Simulation summary

According to DD-r2SCAN, an Al substitutional on Si complexed with a C vacancy in 4H-silicon carbide (h site of C, k site of Si, net magnetization 0 μB in the +1 charge state and 1 μB in the 0 charge state, +1 charge state in a metastable structure) has a generalised configuration coordinate offset ΔQ between the +1 and 0 charge states of 1.32 amu^½ Å and a peak atomic displacement for the +1/0 charge-state pair of 0.12 Å.
According to HISS, a B substitutional on Ga complexed with a Be substitutional on Ga in GaN (gallium(III) nitride) (μ_tot(q = 0) = 1 μB, μ_tot(q = -1) = 0 μB) (remark: the pair isn't bound at some charges) has a generalised configuration coordinate offset ΔQ between the 0 and -1 charge states of 2.68 amu^½ Å and a peak atomic displacement for the 0/-1 charge-state pair of 0.46 Å.
According to HSE06, a H interstitial defect in MgO (magnesia) (μ_tot(q = +1) = 0 μB, μ_tot(q = 0) = 1 μB) (remark: one charge is never the lowest (negative U)) has a generalised configuration coordinate offset ΔQ between the +1 and 0 charge states of 2.28 amu^½ Å and a peak atomic displacement for the +1/0 charge-state pair of 0.86 Å.
At the r2SCAN level, a Mg substitutional on Hf in ferroelectric orthorhombic hafnium dioxide (μ_tot(q = -1) = 1 μB, μ_tot(q = -2) = 0 μB) (remark: one charge is never the lowest (negative U)) shows a generalised configuration coordinate offset ΔQ between the -1 and -2 charge states of 2.65 amu^½ Å and a peak atomic displacement for the -1/-2 charge-state pair of 0.13 Å.
According to r2SCAN, a Cr substitutional on Ti in anatase (titania) (μ_tot(q = +2) = 2 μB, μ_tot(q = +1) = 1 μB) (remark: the same atoms are lower as another defect; the spin is unsure) has a generalised configuration coordinate offset ΔQ between the +2 and +1 charge states of 1.94 amu^½ Å and a peak atomic displacement for the +2/+1 charge-state pair of 0.16 Å.
According to DD-r2SCAN, a Hf substitutional on Si complexed with a F interstitial defect in α-quartz silicon dioxide in P3₂21, no. 154 (spin magnetic moments of 1 and 0 μB in charge states 0 and -1, respectively, metastable in charge state -1) has a generalised configuration coordinate offset ΔQ between the 0 and -1 charge states of 3.57 amu^½ Å and a peak atomic displacement for the 0/-1 charge-state pair of 0.25 Å.
At the HSE06 level, a Bi substitutional on Al in α-aluminium oxide in R3̄c, no. 167 (μ_tot(q = -1) = 1 μB, μ_tot(q = -2) = 0 μB) shows a generalised configuration coordinate offset ΔQ between the -1 and -2 charge states of 2.78 amu^½ Å and a peak atomic displacement for the -1/-2 charge-state pair of 0.26 Å.
At the HISS level, a Ge vacancy in α-quartz germanium oxide in P3₁21, no. 152 (μ_tot(q = -3) = 1 μB, μ_tot(q = -4) = 0 μB) (remark: one charge is never the lowest (negative U); an unsure charge correction) shows a generalised configuration coordinate offset ΔQ between the -3 and -4 charge states of 10.25 amu^½ Å and a peak atomic displacement for the -3/-4 charge-state pair of 0.81 Å.
According to HISS, Ge on Al's site next to a vacancy of N in wurtzite AlN in P63mc (net spin 1 μB at charge -1 and 0 μB at charge -2, in a metastable form at charge -2) (remark: one charge is never the lowest (negative U)) has a generalised configuration coordinate offset ΔQ between the -1 and -2 charge states of 3.56 amu^½ Å and a peak atomic displacement for the -1/-2 charge-state pair of 0.32 Å.
According to HSE06, a C interstitial defect complexed with a F interstitial defect in Si (silicon) (μ_tot(q = 0) = 1 μB, μ_tot(q = -1) = 0 μB) has a generalised configuration coordinate offset ΔQ between the 0 and -1 charge states of 0.83 amu^½ Å and a peak atomic displacement for the 0/-1 charge-state pair of 0.06 Å.
At the DD-r2SCAN level, Mg on C's site next to a vacancy of C in C in Fd-3m (net spin 2 μB at charge -2 and 1 μB at charge -3) (remark: an unsure charge correction) shows a generalised configuration coordinate offset ΔQ between the -2 and -3 charge states of 0.23 amu^½ Å and a peak atomic displacement for the -2/-3 charge-state pair of 0.02 Å.
At the HSE06 level, an Au substitutional on Zr in monoclinic zirconium oxide in P2₁/c, no. 14 (μ_tot(q = +1) = 0 μB, μ_tot(q = 0) = 1 μB) (remark: one charge is never the lowest (negative U)) shows a generalised configuration coordinate offset ΔQ between the +1 and 0 charge states of 3.85 amu^½ Å and a peak atomic displacement for the +1/0 charge-state pair of 0.65 Å.